- wurtzite GaN, cadmium replacing gallium paired with aluminum replacing gallium, charge 0, spin 1/2, about Cs symmetry, nucleus: N with 3 Ga at 1.94 to 1.95 Å and 1 Cd at 2.26 Å, with the most spin: PBEsol on HSE06 geometries ¹⁴N Fermi contact hyperfine constant 8.28 MHz, nitrogen-14 anisotropic hyperfine parameter (A∥ − a)/2 12.9 MHz, e²Qq/h (¹⁴N) 1.23 MHz, net unpaired spin inside the atomic Voronoi polyhedron 0.272 electrons
- wurtzite AlN (P63mc), S on N's site next to a vacancy of Al, charge 0, spin 1, about Cs symmetry, nucleus: N with 4 Al at 1.89 to 1.90 Å, 2.9 Å from the atom with the most spin, mean of 2 alike, the higher in isotropic coupling's size of 2 such: DFT-HSE06 ¹⁴N Fermi contact hyperfine constant 2.07 MHz, nitrogen-14 anisotropic hyperfine parameter (A∥ − a)/2 1.12 MHz, e²Qq/h (¹⁴N) 0.11 MHz, EFG asymmetry parameter η 0.73, net unpaired spin inside the atomic Voronoi polyhedron 0.037 electrons, atomic s spin population ρs (PAW sphere) 0.002 electrons